a 6-layer stack of WS2 in AbA BcB CaC AbA CaC AbA stacking, sites lettered from the bottom, anions in capitals
functional: r²SCAN+rVV10
remark: not checked against measurements
share of the conduction band minimum on layer 5 from the bottom: 0.00 %
share of the conduction band minimum on layer 6 from the bottom: 0.00 %

6-layer stack of WSe2 in AbA CaC AbA CaC AbA BcB stacking, sites labeled bottom to top, uppercase for anions and lowercase for cations
functional: r²SCAN+rVV10
remark: not checked against measurements
share of the conduction band minimum on layer 5 from the bottom: 14 %
share of the conduction band minimum on layer 6 from the bottom: 3 %

6-layer MoS2 stacked AbA BcB AbA CaC BcB CaC from bottom to top, sites labeled bottom to top, uppercase for anions and lowercase for cations
functional: r²SCAN+rVV10
remark: not checked against measurements
share of the conduction band minimum on layer 5 from the bottom: 100 %
share of the conduction band minimum on layer 6 from the bottom: 0.00 %